DFT results

Task: estimate the r²SCAN result for orthorhombic Ba4CdInPt4Zn2 (P222, #16).
Answer: bulk modulus B 45 GPa

Q: What does DFT-LDA give for ScTe2 (P-3m1)?
A: The density is 6.08 g/cm^3, the energy relative to the most stable decomposition products is 131 meV atom⁻¹ and the electronic density of states at the Fermi level N(EF) is 0.60 per eV per atom.

Q: What does r2SCAN+rVV10 give for tetragonal AgBaFTe (P4/nmm, #129)?
A: The atomic volume is 24 Å3/atom.

Task: estimate the r²SCAN result for Al3BC (P63cm).
Answer: atomic volume 12 Å3/atom